* Pd₈Te [#139], uniaxial strain ε = +0.75% along [110]: DFT-r2SCAN volume 15.6 Å³/atom
* AsS₂ [#12], uniaxial strain ε = +1% along [010]: HSE06+D3 volume 23.6 Å³/atom
* MnTiTe₄ [#164]: r2SCAN+rVV10 volume 27.2 Å³/atom
* In₄AuAg [#187]: DFT-PBEsol volume 22.1 Å³/atom
* AlGa₂P₃ [#8]: DFT-PBEsol volume 20.2 Å³/atom
* SrPd2SnP [I4mm], +2.4% biaxial strain in the (001) plane: DFT-PBEsol volume 20.5 Å³/atom
* GaIn₂B₂N₅ [#8]: DFT-PBEsol volume 10.1 Å³/atom
* NiCrF5 [C2/c]: DFT-HSE06 volume 12.5 Å³/atom